Simulation summary

monoclinic ZrO2 (P21/c), C on O's site, charge +3, spin 1/2, on the O site with 3 Zr at a mean 2.09 Å, about C1 symmetry, nucleus: Zr with 7 O at 2.09 to 2.23 Å, 2.92 Å from the atom with the most spin
functional: PBEsol on HSE06 geometries
remark: the isotropic part lacks core polarization
axial ⁹¹Zr hyperfine coupling b (A∥ = a + 2b): -2.07 MHz

ordered Hf0.5Zr0.5O2 (#7), (N_O–Va_O) defect complex, polar orthorhombic phase, Hf and Zr in alternate (001) planes, charge 0, spin 1/2, on the O site with 1 Hf and 2 Zr at a mean 2.11 Å and the O site with 2 Hf and 2 Zr at a mean 2.19 Å, about C1 symmetry, nucleus: Zr with 5 O at 2.04 to 2.26 Å and 1 N at 2.07 Å, 3.93 Å from the atom with the most spin
functional: r2SCAN on HSE06 geometries
remark: the isotropic part lacks core polarization; in a test radical the isotropic part was over 25% off the all-electron value
axial ⁹¹Zr hyperfine coupling b (A∥ = a + 2b): -6.39 MHz